DFT results

According to DFT (r2SCAN), TaTiSi2 in R-3m has an average DOS within approximately ±0.2 eV of the Fermi level of 0.548 states/eV per atom and an avg. Fermi velocity vF of 4.510 10⁵ m/s.
At the HSEsol level, ZnMn2Te3 in P-3m1 shows a net magnetization of 0.00 μ_B/atom.